Hf-site La adjacent to Hf-site La in zircon-type HfSiO$_{4}$ (charge 0, spin 1, about C1 symmetry, nucleus: La with 8 O at 2.26 to 2.48 Å, part of the defect, 4.83 Å from the atom with the most spin) was studied in DD-PBE0 on HSE06 geometries (remark: the defect's images may have set the spin's place), where its N↑ − N↓ in the atom's Voronoi cell equals 0.011 electrons.
Within HSE06 on r2SCAN geometries, an O atom (bonded to 1 Ga and 2 Zn; 3.84 Å from the defect) at interstitial H (charge +1; as a hydroxyl; nearest metals Zn at 2.3 Å, Zn at 2.4 Å, Zn at 2.5 Å, Ga at 2.8 Å and Zn at 2.8 Å) in amorphous indium gallium zinc oxide with an atomic ratio of In:Ga:Zn = 1:3:6 (remark: such values missed their lab check; a learned potential made the glass) is found to have a ¹⁷O quadrupolar coupling constant C_Q of -4.67 MHz.
Within G0W0@ωB97X-D3(BJ)//ωB97X-D3(BJ), gaseous W(NtBu)(NMe2)2 (name: (tert-butylimido)bis(dimethylamido)tungsten) (remark: not checked against measurements) is found to have an electron binding energy of occupied level 1, numbered downward from the highest with degenerate levels taken together of 5.7 eV, an electron binding energy of occupied level 2, numbered downward from the highest with degenerate levels taken together of 8.4 eV, an electron binding energy of occupied level 3, numbered downward from the highest with degenerate levels taken together of 8.9 eV, an electron binding energy of occupied level 4, numbered downward from the highest with degenerate levels taken together of 9.3 eV, an electron binding energy of occupied level 5, numbered downward from the highest with degenerate levels taken together of 11.6 eV and an electron binding energy of occupied level 6, numbered downward from the highest with degenerate levels taken together of 12.0 eV.
Within ωB97M-V//r2SCAN+rVV10, the reaction GaCl3(g) + H* → GaCl2* + HCl(g) (exchange with a surface group; the molecule's Cl atom bonds to the surface group's H atom, and the rest of the molecule stays on the surface) at a surface N adatom on AlN(0001)-2×2, N adatom structure, H-covered (1.00 nm² cell) (remark: not checked against measurements) is found to have an E$_{ads}$ of the unreacted molecule (negative = bound) of -1.88 eV and an energy of the separated products relative to the separated reactants of 0.22 eV.
the reaction CHCHNH2* → CHCHNH* + H* on Co/Si-terminated CoSi2(110) was studied in rev-vdW-DF2 (remark: this method missed its lab check), where its activation barrier relative to the adsorbed reactant equals 0.96 eV.
the aqueous cleavage of the Si-N bond of Si(SiH3)3-NHSiH3 (a cluster model of silicon-rich nitride) by water (3 further explicit waters, in pure water, an alternative to the lowest path found, direct path with no adduct) was studied in ωB97M-V/SMD//B3LYP-D4 (remark: this method missed its lab check; ωB97M-V's Si-N barriers are far below those from measured etch rates), where its Gibbs free energy barrier at 25 °C (largest rise from the reactants or any preceding minimum) equals 103.8 kJ/mol.
Within r2SCAN+rVV10, the reaction SiF4(g) → SiF3* + F* (dissociative adsorption; the two halves go to the two atoms of one dimer) at whichever two nearby dimer atoms give the lowest path (bare Ge and bare Ge) on clean Ge(001)-2x1 (2.56 nm² cell) is found to have a TS distance between the Si and Ge atoms that become bonded of 2.56 angstrom, a TS distance between the F and Ge atoms that become bonded of 2.16 angstrom, a TS bond length of the Si–F bond that is cleaved of 1.75 angstrom and a lower limit of the transition-state imaginary frequency of 99 cm^-1.
a single Y adatom on diamond(111), with one H on each top C atom was studied in r2SCAN+rVV10 (remark: this method missed its lab check on metal adatoms), where its E$_{b}$ of the adatom relative to the free atom (negative = bound) equals -0.291 eV.